| Formula | Case | Functional | Remark | net Mo atom uptake per ALD cycle at 100 °C [atoms/nm²] | net Mo atom uptake per ALD cycle at 200 °C [atoms/nm²] | net Mo atom uptake per ALD cycle at 300 °C [atoms/nm²] | net Mo atom uptake per ALD cycle at 400 °C [atoms/nm²] |
|---|---|---|---|---|---|---|---|
| thermal ALD of Mo on Mo(110) from MoCl5, then O2 | doses: 10 Pa for 2 s then 100 Pa for 10 s, with 5 s purges | a mean-field microkinetic model on RPBE//rev-vdW-DF2 (worse than guessing on published processes) | this model missed its lab check; saturation is unsure, as dense layers rebuild the surface; no growth of Mo, with solid Mo4O11 favoured; that may be false, as this functional puts deposition too far uphill | 0.00 | 0.00 | 0.00 | 0.00 |